r²SCAN+rVV10 run on 2-atom Sn cluster on the Pt(111) surface, lowest-energy 2D structure, lying flat (remark: the program warned about an electronic state) finished: minimum Sn–Sn distance within the cluster = 3.68 Å, min. distance to a surface platinum atom = 2.61 Å, net atomic charge summed over the cluster, Bader method = 1.56 e, Hirshfeld net spin population N↑ − N↓ of the cluster = 0.0 Bohr magnetons, cluster–support adhesion energy, E_adh (gas-phase cluster fixed in the adsorbed geometry as reference, positive for binding) = 9.52 eV